rhombohedral ZrNb$_{3}$C$_{4}$ [#166], W substitutional on Zr (W$_{Zr}$), 1 in every 4 substituted; r2SCAN meta-GGA; substitution energy 2.55 eV
1T-TiTe$_{2}$ [#164], neutral Te-site vacancy (V$_{Te}$), supercell size: 27 atoms, chemical potential limit: Te-rich; PET-OMat-S (machine-learned potential) (remark: doubtful: it includes the strain energy of another functional's geometry); E$_{form}$ 1.70 eV
hexagonal MoTaS$_{2}$Se$_{2}$ [#187], neutral Mo-on-Ta antisite (Mo$_{Ta}$), 24-atom supercell, referenced to the pure elements; PET-OMat-S (machine-learned potential) (remark: doubtful: it includes the strain energy of another functional's geometry); E$_{form}$ 0.50 eV
orthorhombic NaNb$_{2}$O$_{5}$ [#65]; GGA-PBE; density of electronic states g(E) within roughly 0.4 eV on either side of the Fermi level 0.192 states/eV per atom